Calculated properties

DFT-r2SCAN predicts that Sn2Ge (No. 2) has a volume of 30.9 Å³ per atom.
r2SCAN+rVV10 predicts that GaHF4 (No. 14) has a volume of 10.1 Å³ per atom.